First-principles data

| Compound | Symmetry | Case | Functional | Remark | Result |
|---|---|---|---|---|---|
| [Mo(H2O)6]³⁺ + H3SiO4⁻ ⇌ [Mo(H3SiO4)(H2O)5]²⁺ + H2O in water | - | ligand, in any protonation state: silicate | ωB97M-V/SMD//B3LYP-D4 with 12 explicit outer waters | this method missed its lab check; the method's mean absolute error on like measurements is 2.5 log units | log₁₀ K_bind (25 °C) 6.3; ΔG° of reaction at 25 °C -36.0 kJ mol⁻¹ |
| amorphous oxide of In and Zn in the atomic ratio 2:1 | - | O atom (bonded to 3 In and 1 Zn at 1.98 to 2.35 Å), defect-free, quenched sample 5 | r²SCAN | such values missed their lab check; a learned potential made the glass | oxygen-17 quadrupolar coupling C_Q 2.06 MHz; EFG asymmetry parameter η 0.57 |
| hydroxylated m-HfO2(-111) with 2.3 terminal OH, 2.3 bridging OH and 2.3 H2O per nm² | - | reaction O-H* + Hf(NEtMe)4 → O-Hf(NEtMe)3* + HNEtMe (first ligand exchange), 1.31 nm² cell | RPBE//r2SCAN+rVV10 | r2SCAN+rVV10 missed its lab check on barriers; other bonds change too | forward barrier from the adsorbed state 0.25 eV |
| reaction SiHCl3* → SiCl3* + H* on Si-terminated tetragonal MoSi2(112) precovered with 8.1 CO per nm² | - | 1.24 nm² cell | harmonic transition-state theory on rev-vdW-DF2 | this method missed its lab check on clean surfaces' barriers; the layer has a lower arrangement that the search missed; the surface itself rearranges; counts from the reactant's rearranged layer; the top may be too high, as its layer is in a higher form than the reactant's; may include a further rebuilding of the surface; any barrier to entering the layer is left out; only an estimate, as no saddle converged; may be too fast, as any rise to the separated fragments isn't counted | log10 of the unblocked reaction probability per gas-surface encounter at 300 °C (no blocking by the layer) -6.4 |
| α-Al2O3 | - | yttrium–carbon defect pair (Y_Al–C_O), charge 0, spin 1, about C1 symmetry, nucleus: Y with 5 O at 2.06 to 2.33 Å and 1 C at 2.35 Å, part of the defect, 2.35 Å from the atom with the most spin | PBEsol on HSE06 geometries | - | N↑ − N↓ in the atom's Voronoi cell 0.074 electrons |
| C diffusion along the coincidence interface of Ir(111) with TiN(001) | - | matched at 16:11 surface cells, rotated by 4.3°, TiN strained by 3.6% and 0.3% | GGA-PBEsol | the same calculation in r2SCAN missed its lab check; an idealized interface | substitutional carbon energy relative to the most stable carbon state there 2.08 eV; excess energy of C on an interstitial site over the most favorable C configuration there 0.00 eV |
| intermediate formed during Zn–Se scission of the ZnSe model cluster Zn(OH)(H2O)2-SeH by aqueous HF | - | 3 further explicit waters, etchant at 1 mol/L, a path on which the metal first binds the new group; at this point: with the bond whole and a new group other than water on the metal | B3LYP-D4/C-PCM | - | Zn–Se(leaving group) distance 2.383 Å; length of the new Zn-F bond 1.958 Å; entering group–reaction centre–leaving group bond angle 120 ° |
| rutile SnO2 | P42/mnm | Ca on Sn's site, charge +1, spin 3/2, about Cs symmetry, nucleus: Sn with 6 O at 1.99 to 2.15 Å, 2.15 Å from the atom with the most spin | PBEsol on HSE06 geometries | the ground state is unsure; not a gapped ground state in this method | N↑ − N↓ in the atom's Voronoi cell -0.007 electrons |